Computed values

CoNi2Si6 in I4/mmm, (100) surface, 3.8 Å film | MACE-MPA-0 (machine-learned potential) | surface energy σ 1.40 J/m²
rhombohedral TaGe2Sb in R3m, no. 160, (11-20) surface plane, 5.5 Å thick film | DFT-PBE | average DOS within approximately ±0.2 eV of the Fermi level 0.588 states/eV per atom